- Ti3Zr4N7 (space group #2), Mo_Ti (site 2 of 2), 1 out of 6: SevenNet-l3i5 (machine-learned potential) substitution energy E_sub 3.23 eV
- kesterite Cu2ZnGeS4 (space group I-4), Mo substituting for Zn, 1 in 4: r2SCAN+D3(BJ)-ATM substitution energy E_sub 2.37 eV
- (11-20) Al4P2AsSb surface (space group #156), film thickness 10.0 Å: BEEF-vdW conduction band minimum below the vacuum level 4.03 eV
- (11-20) Ba4SSe3 surface (space group #166), film thickness 11.5 Å: HSE06 calculated Eg^dir 2.409 eV
- YClBr2 (space group #12), two-dimensional structure, thickness of 5 layers: HSE06+D3(BJ) calculated energy gap 5.07 eV
- Rb2AgCl7 (space group C2/m), (010) surface, 13.7 Å film: r2SCAN+D3(BJ)-ATM conduction band minimum below the vacuum level 6.34 eV
- Sn4Au4Cu3Ag (space group #12): MACE-MPA-0 (machine-learned potential) (remark: without LO-TO splitting) maximum zone-center phonon frequency (no LO-TO splitting) 166 cm-1
- (11-20) Ni2PtSi3 surface (space group #160), film thickness 7.4 Å: HSE06 calculated energy gap 0.00 eV
- Zn2AgPd8 (space group #12), Ag_Pd⁰ (site 1 of 4), supercell size: 33 atoms: HSE06 DOS within ~0.4 eV of EF 0.395 states/eV per atom
- Au2SiTe4, film, in (101) orientation,, thickness ≈ 10 Å, indices referred to the ordered cell, Se substituted for the outermost Te: r2SCAN vacuum work function 5.28 eV
- Al4Ga3CuCa2 (space group #21), In_Ga (5-fold site), 1 out of 9: GAM substitution energy E_sub 0.94 eV
- Pt6AgSn (space group P4/mmm), Mg substituting for Ag, 1 in 4: r2SCAN DOS within ~0.4 eV of EF 0.777 states/eV per atom